Calculated properties

At the DSH level, PNSe in P3₂, no. 145 shows a theoretical E_g of 2.99 eV.

At the GW (G0W0 from HSE06) level, MgZn3S3Te in P3m1 (on the lattice of CdZn3S3Te) shows a theoretical E_g of 1.63 eV.